Computed values

1. HfZrN2 (No. 187), +1.6% (0001) biaxial strain, out-of-plane dimension fixed: LDA density of states N(E) averaged over approximately EF ± 0.2 eV 0.250 states/eV per atom, strain energy Es 12.03 meV per atom, mean biaxial stress (tension positive) 10.76 GPa
2. half-Heusler MgCuBi (F-43m): optB86b-vdW density of states N(E) averaged over approximately EF ± 0.2 eV 0.191 states/eV per atom, average vF 7.956 10⁵ m/s
3. AgAl (No. 187), -1.6% (0001) biaxial strain: PW91 density of states N(E) averaged over approximately EF ± 0.2 eV 0.260 states/eV per atom, average vF 10.20 10⁵ m/s, mean biaxial stress (tension positive) -1.974 GPa
4. PtCdSi (F-43m): AM05 density of states N(E) averaged over approximately EF ± 0.2 eV 0.424 states/eV per atom, average vF 9.566 10⁵ m/s
5. HgCdSeTe (R3m), on the lattice of HgZnSeTe: PBE+D3 density of states N(E) averaged over approximately EF ± 0.2 eV 0.444 states/eV per atom, average vF 5.899 10⁵ m/s
6. WMoTe4, sheet: LDA (VWN) density of states N(E) averaged over approximately EF ± 0.2 eV 0.167 states/eV per atom
7. SmY2O4Cl (No. 123), external pressure of 3 GPa: PBE density of states N(E) averaged over approximately EF ± 0.2 eV 0.591 states/eV per atom, near-EF spin polarization 99.90 %, maximum local spin moment 4.963 μ_B
8. In4Sb3N (No. 215): LAK density of states N(E) averaged over approximately EF ± 0.2 eV 0.366 states/eV per atom